Simulation summary

Compound & Space group & Case & Theory & Formation energy [eV/atom] \\
\hline
orthorhombic La4NiPbSb3 & Immm & - & DFT-r2SCAN & -1.15 \\
monoclinic C2O2N2S2 & C2/c & - & r²SCAN+D4 & -0.16 \\
tetragonal NaCa4Mg4In & P4/m & - & DFT-r2SCAN & -0.13 \\
gamma-titanium monohydride & P42/mmc & - & DFT-PBE & -0.37 \\
orthorhombic Ba2BiRhN2 & Cmmm & no spin & r²SCAN+rVV10 & -0.60 \\
cubic Li2PtPb & Fm-3m & - & DFT-r2SCAN & -0.43 \\
cubic MgMnCu4H & F-43m & - & DFT-r2SCAN & 0.03 \\
hexagonal K3NdIr2O9 & P63/mmc & - & DFT-r2SCAN & -1.67 \\
trigonal Mg4SiTe2 & P3m1 & - & r²SCAN+rVV10 & -0.61 \\
cubic BiScF6 & Fm-3m & - & DFT-PBE & -3.18 \\
monoclinic Ca3Mg5Si4O16 & Pm & - & DFT-r2SCAN & -3.17 \\
orthorhombic PbHfO3 (lead hafnate) & Imma & - & DFT-PBE & -2.50 \\